Computed values

crystal; symmetry; functional; volume [Å³ per atom]
TaNb3Bi4; C2, No. 5; DFT (PBE); 23.2